At the DFT (r2SCAN) level, xenotime yttrium orthophosphate [I41/amd, tetragonal] shows an average surface energy of the equilibrium crystal shape of 0.94 J m⁻², a Wulff area ratio A_{hkl}/A_total for the dominant form of 63 %, a flatness of the equilibrium crystal shape of 1, an elongation of the equilibrium crystal shape of 1.79, a sphericity of the Wulff shape of 0.84 and a formation energy ΔEf for a 5 nm crystallite of -3.200 eV per atom.
According to r²SCAN+rVV10, TlSi6 [P-3m1] has an average surface energy of the equilibrium crystal shape of 0.45 J m⁻², a Wulff area ratio A_{hkl}/A_total for the dominant form of 76 %, a flatness of the equilibrium crystal shape of 5.96, an elongation of the equilibrium crystal shape of 1, a sphericity of the Wulff shape of 0.56 and a formation energy ΔEf for a 5 nm crystallite of 0.217 eV per atom.
According to DFT (r2SCAN), LiY3Sc4Si3Te [P4/nmm] has an average surface energy of the equilibrium crystal shape of 0.47 J m⁻², a Wulff area ratio A_{hkl}/A_total for the dominant form of 72 %, a flatness of the equilibrium crystal shape of 4.87, an elongation of the equilibrium crystal shape of 1, a sphericity of the Wulff shape of 0.62 and a formation energy ΔEf for a 5 nm crystallite of -0.660 eV per atom.
At the DFT (r2SCAN) level, Li6PbCd2O6 [R-3] shows an average surface energy of the equilibrium crystal shape of 0.48 J m⁻², a flatness of the equilibrium crystal shape of 1, an elongation of the equilibrium crystal shape of 1.2 and a formation energy ΔEf for a 5 nm crystallite of -1.575 eV per atom.
At the DFT-PBEsol level, Y16Zr21N40 [R-3m, rhombohedral] (remark: with most of the surface rearranged) shows an average surface energy of the equilibrium crystal shape of 1.16 J m⁻², a Wulff area ratio A_{hkl}/A_total for the dominant form of 70 %, a flatness of the equilibrium crystal shape of 1.77, an elongation of the equilibrium crystal shape of 1, a sphericity of the Wulff shape of 0.80 and a formation energy ΔEf for a 5 nm crystallite of -1.693 eV per atom.
At the DFT (r2SCAN) level, zirconium monosilicide [Cmcm, orthorhombic] shows an average surface energy of the equilibrium crystal shape of 1.32 J m⁻², a Wulff area ratio A_{hkl}/A_total for the dominant form of 53 %, a flatness of the equilibrium crystal shape of 1.52, an elongation of the equilibrium crystal shape of 1.01, a sphericity of the Wulff shape of 0.84 and a formation energy ΔEf for a 5 nm crystallite of -0.722 eV per atom.
At the r²SCAN+rVV10 level, CsCuTiSeS2 [C2221, orthorhombic] shows an average surface energy of the equilibrium crystal shape of 0.28 J m⁻², a Wulff area ratio A_{hkl}/A_total for the dominant form of 57 %, a flatness of the equilibrium crystal shape of 1.24, an elongation of the equilibrium crystal shape of 2.63, a sphericity of the Wulff shape of 0.76 and a formation energy ΔEf for a 5 nm crystallite of -1.195 eV per atom.
According to DFT (r2SCAN), Ba2Gd3Bi3TeO13 [C2/m] (remark: with most of the surface rearranged) has an average surface energy of the equilibrium crystal shape of 0.24 J m⁻², a Wulff area ratio A_{hkl}/A_total for the dominant form of 51 %, a flatness of the equilibrium crystal shape of 1.67, an elongation of the equilibrium crystal shape of 2.35, a sphericity of the Wulff shape of 0.73 and a formation energy ΔEf for a 5 nm crystallite of -2.343 eV per atom.
According to DFT (r2SCAN), Sc2S3 [Fddd] has an average surface energy of the equilibrium crystal shape of 0.57 J m⁻², a Wulff area ratio A_{hkl}/A_total for the dominant form of 51 %, a flatness of the equilibrium crystal shape of 1.12, an elongation of the equilibrium crystal shape of 1.06, a sphericity of the Wulff shape of 0.83 and a formation energy ΔEf for a 5 nm crystallite of -2.089 eV per atom.
At the DFT (r2SCAN) level, 3C-aluminum nitride shows an average surface energy of the equilibrium crystal shape of 2.52 J m⁻², a Wulff area ratio A_{hkl}/A_total for the dominant form of 100 %, a flatness of the equilibrium crystal shape of 1, an elongation of the equilibrium crystal shape of 1, a sphericity of the Wulff shape of 0.90 and a formation energy ΔEf for a 5 nm crystallite of -1.389 eV per atom.
At the r²SCAN+rVV10 level, tantala [Cmmm, orthorhombic] shows an average surface energy of the equilibrium crystal shape of 0.98 J m⁻², a Wulff area ratio A_{hkl}/A_total for the dominant form of 38 %, a flatness of the equilibrium crystal shape of 1.22, an elongation of the equilibrium crystal shape of 1.08, a sphericity of the Wulff shape of 0.90 and a formation energy ΔEf for a 5 nm crystallite of -2.931 eV per atom.
At the DFT (r2SCAN) level, Cd2Ti4N3 [P63mc, hexagonal] shows an average surface energy of the equilibrium crystal shape of 1.27 J m⁻², a Wulff area ratio A_{hkl}/A_total for the dominant form of 53 %, a flatness of the equilibrium crystal shape of 2, an elongation of the equilibrium crystal shape of 1, a sphericity of the Wulff shape of 0.83 and a formation energy ΔEf for a 5 nm crystallite of -1.221 eV per atom.
According to DFT (r2SCAN), CsLuO2 [R-3m, rhombohedral] has an average surface energy of the equilibrium crystal shape of 0.36 J m⁻², a Wulff area ratio A_{hkl}/A_total for the dominant form of 52 %, a flatness of the equilibrium crystal shape of 1.36, an elongation of the equilibrium crystal shape of 1, a sphericity of the Wulff shape of 0.87 and a formation energy ΔEf for a 5 nm crystallite of -2.803 eV per atom.
At the r²SCAN+rVV10 level, Sr3Hf4Zn10 [P-6m2] shows an average surface energy of the equilibrium crystal shape of 0.79 J m⁻², a Wulff area ratio A_{hkl}/A_total for the dominant form of 62 %, a flatness of the equilibrium crystal shape of 3.03, an elongation of the equilibrium crystal shape of 1, a sphericity of the Wulff shape of 0.74 and a formation energy ΔEf for a 5 nm crystallite of -0.077 eV per atom.
At the DFT (r2SCAN) level, Zr9Pb2C8 [P-3m1, trigonal] shows an average surface energy of the equilibrium crystal shape of 0.60 J m⁻², a Wulff area ratio A_{hkl}/A_total for the dominant form of 83 %, a flatness of the equilibrium crystal shape of 9.08 and an elongation of the equilibrium crystal shape of 1.
At the r²SCAN+rVV10 level, HgSn10As30 [R-3m] (remark: with most of the surface rearranged) shows an average surface energy of the equilibrium crystal shape of 0.41 J m⁻², a Wulff area ratio A_{hkl}/A_total for the dominant form of 47 %, a flatness of the equilibrium crystal shape of 2.23, an elongation of the equilibrium crystal shape of 1, a sphericity of the Wulff shape of 0.81 and a formation energy ΔEf for a 5 nm crystallite of 0.064 eV per atom.
At the DFT (r2SCAN) level, Ta15SnGeC14 [P3m1, trigonal] shows an average surface energy of the equilibrium crystal shape of 0.50 J m⁻², a Wulff area ratio A_{hkl}/A_total for the dominant form of 87 %, a flatness of the equilibrium crystal shape of 12.62, an elongation of the equilibrium crystal shape of 1 and a sphericity of the Wulff shape of 0.38.
According to r²SCAN+rVV10, Na3Al14Ge2 [I4/mmm, tetragonal] has an average surface energy of the equilibrium crystal shape of 0.54 J m⁻², a Wulff area ratio A_{hkl}/A_total for the dominant form of 59 %, a flatness of the equilibrium crystal shape of 2.93, an elongation of the equilibrium crystal shape of 1, a sphericity of the Wulff shape of 0.76 and a formation energy ΔEf for a 5 nm crystallite of 0.065 eV per atom.
At the DFT (r2SCAN) level, Ni4Cu20Be22PbSn [P4mm, tetragonal] shows an average surface energy of the equilibrium crystal shape of 0.68 J m⁻², a Wulff area ratio A_{hkl}/A_total for the dominant form of 74 %, a flatness of the equilibrium crystal shape of 5.97 and a formation energy ΔEf for a 5 nm crystallite of -0.039 eV per atom.
At the r²SCAN+rVV10 level, CsNi6In4Sb4 [P6/mmm, hexagonal] shows an average surface energy of the equilibrium crystal shape of 0.65 J m⁻², a Wulff area ratio A_{hkl}/A_total for the dominant form of 48 %, a flatness of the equilibrium crystal shape of 2.41, an elongation of the equilibrium crystal shape of 1, a sphericity of the Wulff shape of 0.82 and a formation energy ΔEf for a 5 nm crystallite of -0.170 eV per atom.
At the r²SCAN+rVV10 level, Na6Ba2SrTe6 [R-3, rhombohedral] shows an average surface energy of the equilibrium crystal shape of 0.32 J m⁻², a Wulff area ratio A_{hkl}/A_total for the dominant form of 76 %, a flatness of the equilibrium crystal shape of 1.27, an elongation of the equilibrium crystal shape of 1, a sphericity of the Wulff shape of 0.84 and a formation energy ΔEf for a 5 nm crystallite of -1.385 eV per atom.
According to r²SCAN+rVV10, NaCa2MgCo3Si3 [P4/nmm, tetragonal] has an average surface energy of the equilibrium crystal shape of 0.65 J m⁻², a Wulff area ratio A_{hkl}/A_total for the dominant form of 70 %, a flatness of the equilibrium crystal shape of 4.56, an elongation of the equilibrium crystal shape of 1, a sphericity of the Wulff shape of 0.64 and a formation energy ΔEf for a 5 nm crystallite of -0.262 eV per atom.
At the DFT (r2SCAN) level, Sn3VMo3SbO16 [P21/m] shows an average surface energy of the equilibrium crystal shape of 0.19 J m⁻², a Wulff area ratio A_{hkl}/A_total for the dominant form of 39 %, a flatness of the equilibrium crystal shape of 1.16, a sphericity of the Wulff shape of 0.75 and a formation energy ΔEf for a 5 nm crystallite of -1.898 eV per atom.
At the r²SCAN+rVV10 level, Sr20Ag17Au16 [Cm, monoclinic] shows an average surface energy of the equilibrium crystal shape of 0.68 J m⁻², a Wulff area ratio A_{hkl}/A_total for the dominant form of 32 %, a flatness of the equilibrium crystal shape of 1.94, an elongation of the equilibrium crystal shape of 1.04 and a formation energy ΔEf for a 5 nm crystallite of -0.336 eV per atom.
At the DFT (r2SCAN) level, BaSc3Ru2Ge [P4/nmm, tetragonal] shows an average surface energy of the equilibrium crystal shape of 0.54 J m⁻², a Wulff area ratio A_{hkl}/A_total for the dominant form of 73 %, a flatness of the equilibrium crystal shape of 5.11, an elongation of the equilibrium crystal shape of 1, a sphericity of the Wulff shape of 0.61 and a formation energy ΔEf for a 5 nm crystallite of -0.539 eV per atom.
At the DFT (r2SCAN) level, barium bismuthate [P-1, triclinic] shows an average surface energy of the equilibrium crystal shape of 0.53 J m⁻², a Wulff area ratio A_{hkl}/A_total for the dominant form of 24 %, a flatness of the equilibrium crystal shape of 1.19, an elongation of the equilibrium crystal shape of 1.09 and a formation energy ΔEf for a 5 nm crystallite of -1.869 eV per atom.
At the r²SCAN+U+rVV10 level, K4W3Mo3O20 [P21/m] shows an average surface energy of the equilibrium crystal shape of 0.38 J m⁻², a Wulff area ratio A_{hkl}/A_total for the dominant form of 33 %, a flatness of the equilibrium crystal shape of 1.3, an elongation of the equilibrium crystal shape of 1.75, a sphericity of the Wulff shape of 0.83 and a formation energy ΔEf for a 5 nm crystallite of -2.098 eV per atom.
At the DFT (r2SCAN) level, Hf6OsTe2 [P-62m, hexagonal] shows an average surface energy of the equilibrium crystal shape of 1.34 J m⁻², a Wulff area ratio A_{hkl}/A_total for the dominant form of 54 %, a flatness of the equilibrium crystal shape of 1, an elongation of the equilibrium crystal shape of 1.42, a sphericity of the Wulff shape of 0.93 and a formation energy ΔEf for a 5 nm crystallite of -0.269 eV per atom.
According to DFT (r2SCAN), Ti6GaC5Sb [P3m1, trigonal] has an average surface energy of the equilibrium crystal shape of 0.91 J m⁻², a Wulff area ratio A_{hkl}/A_total for the dominant form of 63 %, a flatness of the equilibrium crystal shape of 3.45, an elongation of the equilibrium crystal shape of 1, a sphericity of the Wulff shape of 0.68 and a formation energy ΔEf for a 5 nm crystallite of -0.719 eV per atom.
According to DFT (r2SCAN), Ta6W5Sn2 [P4/mmm, tetragonal] has an average surface energy of the equilibrium crystal shape of 1.64 J m⁻², a Wulff area ratio A_{hkl}/A_total for the dominant form of 55 %, a flatness of the equilibrium crystal shape of 2.63, an elongation of the equilibrium crystal shape of 1, a sphericity of the Wulff shape of 0.78 and a formation energy ΔEf for a 5 nm crystallite of 0.231 eV per atom.
At the DFT (r2SCAN) level, MnRh2Hg [P21/m] shows an average surface energy of the equilibrium crystal shape of 0.88 J m⁻², a Wulff area ratio A_{hkl}/A_total for the dominant form of 58 %, a flatness of the equilibrium crystal shape of 2.83 and an elongation of the equilibrium crystal shape of 1.01.
According to DFT (r2SCAN), LiMgAl3TiSi2O12 [P21, monoclinic] has an average surface energy of the equilibrium crystal shape of 0.47 J m⁻² and a Wulff area ratio A_{hkl}/A_total for the dominant form of 79 %.